First-principles data

Crystal  Symmetry  Case  Method  Result
Dy$_{4}$S$_{2}$SiSn  I$\bar{4}$m2, tetragonal  -  SevenNet-0 (machine-learned potential)  average volume per atom 24.3 Å3/atom
Pb$_{5}$S$_{2}$SeTe$_{2}$  I4mm, tetragonal  external pressure of 1 GPa  PBEsol  calculated E$_{gap}$ 0.29 eV